r2SCAN+U run on orthorhombic TlCeCu2Cl8 (thallium cerium copper chloride) (Cmmm, #65) finished: nearest neighbours (Cu–Cl) = 2.26 Å, nearest neighbours (Ce–Cl) = 2.53 Å, nearest neighbours (Tl–Cl) = 3.20 Å